HSE run on monoclinic MgS7Y4 (#8) finished: computed E_gap = 1.80 eV
HSE06+D3 run on orthorhombic LiP5 (#33) finished: computed E_gap = 1.71 eV